r2SCAN meta-GGA run on Suzuki-type Li6MgBr8 (space group Fm-3m) finished: bulk modulus B0 = 25 GPa
r2SCAN meta-GGA run on cubic Ta3SiN4 (space group Pm-3m) finished: volume = 10.6 Å³ per atom
r²SCAN+rVV10 run on orthorhombic InK3P2 (space group Ibam) finished: volume = 30.7 Å³ per atom
r²SCAN, without spin-orbit coupling, over all directions run on tetragonal Y3Sr2N3H4 (space group I4/mmm) finished: CBM effective mass = 0.28 m_0
r²SCAN+rVV10 run on GeSi3 (space group P-4m2) finished: heat of formation = 0.01 eV/atom
r2SCAN meta-GGA run on orthorhombic Ga3In2Zn3Cd2As5S5 (space group Pmm2) finished: calculated electronic band gap = 0.69 eV
G₀W₀@r²SCAN (with r²SCAN's spin-orbit coupling added) run on orthorhombic CrZn3N4 (space group Pmn2_1) finished: calculated G0W0+SOC direct band gap = 2.40 eV, calculated energy of the minimum direct gap above Eg in G₀W₀ with SO coupling = 0.36 eV
Boltzmann equation in PET-MAD, on a structure that the potential relaxed and DFT didn't run on tetragonal HfCdN2 (space group I-42d), temperature: 300 finished: off-diagonal fraction κOD/κL at 300 K (phonon Boltzmann transport, MLFF) = 0.62 %, relative contribution of four-phonon processes to the scattering of heat-carrying modes at 300 K, from the Boltzmann transport equation with a machine-learned potential = 7.8 %, MLIP-BTE mean free path Λ50 at 50% thermal conductivity accumulation at 300 K = 113.6 nm, aa component of the lattice thermal conductivity tensor at 300 K (phonon Boltzmann equation, ML interatomic potential) = 22.79 W/(m·K), phononic thermal conductivity κph parallel to the crystallographic b axis at 300 K from the BTE with a machine learning potential (MLP) = 22.79 W/(m·K), lattice thermal conductivity κL in the c direction at 300 K from the phonon BTE with a machine learning interatomic potential = 25.19 W/(m·K)
r2SCAN meta-GGA run on AuIn5S8 (space group F-43m) finished: bulk modulus B0 = 77 GPa
r2SCAN meta-GGA run on orthorhombic Lu3SiSe2 (space group Immm) finished: modulus of elasticity in shear = 55.2 GPa, Young's modulus (Y) = 135 GPa
r²SCAN+U run on tetragonal V5Ta3O20 (space group P4) finished: optical permittivity ε_opt = 5.19, min. optical phonon freq. = 37 cm^-1, maximum zone-center phonon frequency with LO-TO splitting = 1043 cm^-1, largest principal refractive index = 2.38, largest principal value of Z*(V) = 9.09 e
Meep, on r²SCAN run on hexagonal Re4TiN3 (space group P-6m2), gap: HSE06, wavelength: 365, period: 100, width: 30, height: 150 finished: WGP extinction ratio at 365 nm = 61.2 dB, WGP transmission T (λ = 365 nm) = 58 %